At the PBE0-D3(BJ)/SMD//B3LYP-D4 with 12 explicit outer waters level, the ligand exchange [Ge(H2O)4]²⁺ + H3SiO4⁻ ⇄ [Ge(H3SiO4)(H2O)2]⁺ + 2 H2O in aqueous medium (ligand, in any protonation state: silicate) (remark: the same calculation in ωB97M-V/SMD missed its lab check; the method's mean absolute error on like measurements is 3.3 log units; a structure keeps a stray imaginary mode) shows a log10 of the binding constant at 25 °C of 8.8.
At the rev-vdW-DF2 level, substitutional Pd replacing one Ti atom at a depth of 0.2 Å beneath the TiN(100) surface (remark: this method missed its lab check on pure metals) shows a substitution energy (Pd taken from solid Pd, Ti returned to solid Ti) of 4.78 eV and a segregation energy (from the like site 4.2 Å deep, negative if this site is favored) of -1.52 eV.
According to rev-vdW-DF2//r2SCAN+rVV10, the reaction O(surface) + F2(g) → 2 F(surface) + 1/2 O2(g) on hexagonal La2O3(0001), initially bare, with 1.7 O per nm² each replaced by 2 F (1.20 nm² cell) (remark: not checked against measurements) has a mean reaction energy (from zero up to this coverage) of -5.39 eV.
According to ωB97M-V/SMD//B3LYP-D4, the intermediate in the aqueous cleavage of the Si-O bond of Si(NH2)2(OH)-OSiH3 (a cluster model of silicon oxynitride) by H2PO4⁻ (3 further explicit waters, etchant at 1 mol/L, associative path; at this point: adduct) has a Si-O Wiberg bond order (bond to the leaving group) of 0.67, an intrinsic atomic orbital charge on the central Si of 1.80 e and an intrinsic atomic orbital charge on the leaving O of -1.02 e.
According to a collision-limit estimate on ωB97M(2)//PBE0-D3(BJ) with Lindemann falloff, the gas-phase reaction CH2CCHNCH2 → CH2NCHCCH + H (remark: not checked against measurements) has a log10 of an upper bound on the rate constant in s⁻¹ (300 °C, in 100 Pa of N2) of -15.1.
According to LDA on r2SCAN+rVV10 geometries, a free-standing (110)-cut membrane of rutile-structured TiO2 (P42/mnm) comprising 6 cationic layers (2×1 cell, bare, doped with 1 Ca for Ti and 1 O vacancy per 38 Å² cell, dopants in the middle layers) (remark: not checked against measurements) has a solution energy (taking up rock-salt CaO and giving off rutile TiO2) of 1.363 eV per Ca and a magnitude of the change on doping in the vacuum-level step of 0.36 eV.
According to HSE06 hybrid DFT, the complex formed by Mg incorporated on the Ga sublattice and S incorporated on the O sublattice in beta-gallium sesquioxide in C2/m (in its lowest form at each charge) (remark: the pair may not be bound; not checked against measurements) has a lowest principal value of the elastic dipole (positive if it expands the crystal) (charge -1, Fermi level at the valence band top) of 12.3 eV, a middle principal value of the elastic dipole (positive if it expands the crystal) (charge -1, Fermi level at the valence band top) of 14.9 eV and a highest principal value of the elastic dipole (positive if it expands the crystal) (charge -1, Fermi level at the valence band top) of 21.4 eV.
At the ωB97X-D3(BJ) level, the product complex of the gas-phase ligand exchange TaH2(CH3)Cl2 + AlH3 → TaH3Cl2 + AlH2(CH3) (singlet) shows an entropy at 298 K and 1 bar relative to the separated reactants of -146.1 J/(mol K), a Ta-Al distance (additional bond between the two reactants) of 2.81 Å, a Ta-Al Mayer bond order (additional bond between the two reactants) of 0.42, a Ta-H distance (additional bond between the two reactants) of 1.88 Å, a Ta-H Mayer bond order (additional bond between the two reactants) of 0.52 and a total Hirshfeld charge on the first reactant's atoms of -0.07 e.
According to r2SCAN with half a core hole, an O atom (neighbours In at 2.10 Å (which has 5 O), In at 2.17 Å (6 O), In at 2.24 Å (6 O), In at 2.26 Å (6 O)) in a-In-Zn-O (cation ratio In:Zn = 5:1) (defect-free, quenched sample 4, 1 eV broadening, energy scale calibrated to ZnO's measured peak) (remark: not checked against measurements; a learned potential made the glass) has a peak cross-section of the O K-edge absorption (1st of 3 peaks) of 1.20 Mb, a peak cross-section of the O K-edge absorption (2nd of 3 peaks) of 1.09 Mb and a peak cross-section of the O K-edge absorption (3rd of 3 peaks) of 0.66 Mb.
According to optB88-vdW//rev-vdW-DF2, CH4(ads) on NiSi2(111) (Si-term., 5.2 CH3/nm² preadsorbed) (1.15 nm² cell) (remark: the same calculation in rev-vdW-DF2 missed its lab check on clean surfaces) has an adsorption energy (negative if bound) of -0.21 eV and a change in adsorption energy from the clean surface (positive if weaker) of -0.06 eV.
At the RPBE level, perfect face-centred cubic Cu (pulled normal to (320) at 0 K with the lateral lattice held and no shear, in its smallest cell, which allows no slip) (remark: not checked against measurements) shows an ideal tensile strength (the highest normal stress) of 16.7 GPa.
According to rev-vdW-DF2, the band of the symmetric Ru-C stretch of CH2 bonded to three Ru (one mode per cell) at the reacting site after the step Me* → CH2* + H* (earlier: Me is adsorbed alone) on uncovered (0001) face of ruthenium (1.0 nm² cell) (remark: not checked against measurements; the product may have lower forms) has an infrared intensity (per cell, field normal to the surface) of 0.0 km/mol.
At the harmonic transition-state theory on RPBE//rev-vdW-DF2 level, the fragmentation of adsorbed CH2CH2NCH2 into C2H4 and CH2N adspecies on Al-terminated Ni2Al3(10-11) shows a log10 of the forward rate constant in s⁻¹ (200 °C) of 4.6, a log10 of the forward rate constant in s⁻¹ (300 °C) of 6.3, a log10 of the forward rate constant in s⁻¹ (400 °C) of 7.4 and a log10 of the backward rate constant in s⁻¹ (300 °C, per site at unit coverages) of -3.0.
At the r2SCAN meta-GGA level, an O atom (bonded to 2 In and 1 Ga; 3.18 Å from the defect) at interstitial H (charge -1; as H on metal; nearest metals In at 1.8 Å, In at 3.1 Å, In at 3.4 Å, In at 3.5 Å and In at 3.5 Å) in amorphous 4:1:1 indium-gallium-zinc oxide (remark: such values missed their lab check; a learned potential made the glass; usually not the lowest form at this charge; the sign means little, as η is near 1) shows a quadrupole coupling C_Q of ¹⁷O of -2.32 MHz and a field-gradient asymmetry η of 0.97.
At the HSE06 ΔSCF on r2SCAN geometries level, an In atom (with a share of the trapped electrons; neighbours O at 2.12, 2.19, 2.23 and 2.45 Å; nearest metal In at 2.75 Å; 2.91 Å from the defect) at interstitial H (charge -1; as a hydroxyl; nearest metals Ga at 2.5 Å, In at 2.7 Å, Ga at 2.9 Å, In at 2.9 Å and Ga at 3.1 Å) in amorphous 2:3:1 indium-gallium-zinc oxide (remark: not checked against measurements; a learned potential made the glass; metals trap two of the electrons, and in HSE06 such forms are almost never as stable as charge +1; without the cell's charged background, about 0.2 eV higher per unit of positive charge) shows a core-level In 3d binding-energy shift (relative to its element's mean in the defect-free film) of -0.74 eV.
At the HSE06 hybrid DFT level, Zn incorporated on the Si sublattice in 3C-carborundum in F-43m (net spin 1 μB at charge -1 and 0 μB at charge -2) (remark: from an extrapolated curve; such barriers missed their lab check, and real ones can be far lower) shows a classical capture barrier from the configuration-coordinate curves (hole capture at charge -2) of 0.92 eV.